compound, theory, remark, result
Ca2Ta2O7(100) [Fd-3m]/WO3(001) [P4/nmm], r2SCAN+rVV10 with HSE06 band edges, -, VBO (Ca2Ta2O7 relative to WO3) 1.21 eV; CBO (Ca2Ta2O7 relative to WO3) 3.26 eV
Ibam Ba2ZnBi2(010) on P-1 HfZrO4(001) [baddeleyite (001)], r2SCAN+rVV10 with HSE06 band edges, -, VBO (Ba2ZnBi2 relative to HfZrO4) 4.55 eV; CBO (Ba2ZnBi2 relative to HfZrO4) -0.787 eV
Dy2O3(110) [Ia-3]/CdS(110) [F-43m], r2SCAN+rVV10 with HSE06 band edges, 4f levels left out, VBO (Dy2O3 relative to CdS) -0.878 eV; CBO (Dy2O3 relative to CdS) 2.50 eV
P212121 Ag2GeO3(011) on P42/mnm SnO2(100), r2SCAN+rVV10 with HSE06 band edges, -, VBO (Ag2GeO3 relative to SnO2) 1.53 eV; CBO (Ag2GeO3 relative to SnO2) -0.0863 eV
BaAgSb(10-10) [P63/mmc]/Ca2Si(100) [Pnma], r2SCAN+rVV10 with HSE06 band edges, -, VBO (BaAgSb relative to Ca2Si) -0.177 eV; CBO (BaAgSb relative to Ca2Si) -0.499 eV
CaS(100) [Fm-3m]/MgAl2O4(100) [Fd-3m], r2SCAN+rVV10 with HSE06 band edges, -, VBO (CaS relative to MgAl2O4) 1.93 eV; CBO (CaS relative to MgAl2O4) -1.95 eV
I4/mcm TlSe(110) on F-43m CdS(110), r2SCAN+rVV10 with HSE06 band edges, -, VBO (TlSe relative to CdS) 1.22 eV; CBO (TlSe relative to CdS) -0.371 eV
TbNiSb(110) [F-43m]/SrTiO3(110) [Pm-3m], r2SCAN+rVV10 with HSE06 band edges, 4f levels left out, VBO (TbNiSb relative to SrTiO3) 3.13 eV; CBO (TbNiSb relative to SrTiO3) 0.243 eV
BN(100) [F-43m]/SrTiO3(100) [Pm-3m], r2SCAN+rVV10 with HSE06 band edges, -, VBO (BN relative to SrTiO3) 1.33 eV; CBO (BN relative to SrTiO3) 3.79 eV
R-3c Al2O3(0001) on P-3m1 HfS2(0001), r2SCAN+rVV10 with HSE06 band edges, -, VBO (Al2O3 relative to HfS2) -0.637 eV; CBO (Al2O3 relative to HfS2) 5.71 eV
"Mg3Sb2(0001) [P-3m1]/Al2O3(0001) [R-3c], lattice match 2", r2SCAN+rVV10 with HSE06 band edges, -, VBO (Mg3Sb2 relative to Al2O3) 4.69 eV; CBO (Mg3Sb2 relative to Al2O3) -2.99 eV
ScAlN2(010) [Pmc21] [wurtzite (10-10)]/SrY2O4(001) [Pnma], r2SCAN+rVV10 with HSE06 band edges, -, VBO (ScAlN2 relative to SrY2O4) 2.19 eV; CBO (ScAlN2 relative to SrY2O4) 1.10 eV